Q: What does r2SCAN ΔSCF on r2SCAN+rVV10 geometries give for a surface Ti atom (bonded to 5 N, and to B of the adsorbate; level with the adsorbate-free surface's top heavy atom) beside the adsorbed product of the step B2H6 → H* + B2H5* (B2H6 dissociates at its B-H bond) on bare TiN(100) (coverage 0.86 per nm²) (remark: its lab check passed, but had no case like this; the product may have lower forms)?
A: The titanium 2p3/2 core-electron binding energy shift (ΔCEBE) from the same level in the substrate is 0.16 eV, the initial-state contribution to the substrate-referenced titanium 2p3/2 binding-energy shift is 0.07 eV and the Ti 2p3/2 core-level shift from the substrate line (final-state part only) is 0.09 eV.

Task: estimate the DFT-r2SCAN result for the C_Ni–O_Ni defect pair, with both C and O off-center, in NiAl (space group Pm-3m) (CsCl type structure, 108-site supercell, 2.73 Å apart, on lattice sites 2.86 Å apart, sharing no host neighbours, C beside 1 Ni and 4 Al, O beside 4 Al).
Answer: nearest O–Al separation 1.92 Å and O off-site displacement 1.38 Å

Task: estimate the HISS result for near-interfacial V_O (F added) in Si4O5N2/Si(001) (4.7 Å into the amorphous Si4O5N2 from interface 1) (remark: one site in one model; the defect moves or rebonds away from this site; its rebonding leaves an atom further out short of a bond; not checked against measurements).
Answer: energy gain on capture of a free F atom (positive if bound) without change of the charge state +1 6.18 eV, E_b vs. free F atom (E_F = E_V of Si, positive if bound) 6.18 eV and F detachment energy to a free atom (electron chemical potential at Si midgap, positive if bound) 6.18 eV

Q: What does DFT-r2SCAN give for an O atom (bonded to 2 In and 2 Zn; 3.82 Å from the defect) at an O vacancy (charge +2; the missing O was bonded to 2 In, 1 Ga and 1 Zn; nearest metals Ga at 1.6 Å, Zn at 1.9 Å, In at 2.5 Å, In at 2.7 Å and In at 3.3 Å) in amorphous multicomponent oxide with In, Ga and Zn cations in a mole ratio of 2:1:2 (remark: not checked against measurements; a learned potential made the glass; includes a lasting rearrangement of the glass; without the cell's charged background, about 0.2 eV higher per unit of positive charge; with the core hole its sign may differ)?
A: The initial-state O 1s core-level shift (CLS) from the mean O binding energy in the defect-free film is -0.21 eV and the ΔE_B(O 1s, initial state) with respect to the same site in the defect-free cell is 0.05 eV.

Q: What does DFT-r2SCAN give for interstitial F next to interstitial F in InGaZnO4 (space group P2/m) (with its cations ordered, net spin 1 μB at charge -1 and 0 μB at charge -2, in a metastable form at charge -2) (remark: one charge is never the lowest (negative U); this method missed its lab check)?
A: The (-2/-1) level relative to the valence band maximum is 1.04 eV and the (-2/-1) level's depth below the conduction band minimum is 0.75 eV.

Q: What does rev-vdW-DF2 give for Rh(100) with subsurface interstitial O (1.7 O atoms/nm², most stable site 2.15 to 4.3 Å deep) (remark: this method missed its lab check on pure metals)?
A: The E_abs (O reference: H2O(g) − H2(g), exothermic if < 0) is 3.47 eV and the ΔE relative to on-surface O is 3.28 eV.

Task: estimate the r2SCAN+rVV10 result for the reaction Hf-O + HCl → Hf-Cl + H-O of one molecule with one Hf-O bond in amorphous-phase Hf2Si2O5N2 (at one 2.04 Å bond picked for a low transition state, with the attacked Hf bonded to 2 N and 3 O, and the leaving O to 3 Hf at angles of 100° and 143° to the bond, before the molecule comes) (remark: a learned potential made the glass).
Answer: Bader charge on Hf at the site of attack 2.50 e and atoms-in-molecules (AIM) net charge of the leaving oxygen -1.29 e

Q: What does rev-vdW-DF2 give for an isolated Re adatom on α-cristobalite SiO2 (101) at 4.9 F per nm² (unreacted with the surface) (remark: the same calculation in r2SCAN+rVV10 missed its lab check; rests on an intact structure that is metastable against reacting with the surface)?
A: The adsorption energy relative to the isolated gas-phase atom (positive = exothermic) is 0.15 eV.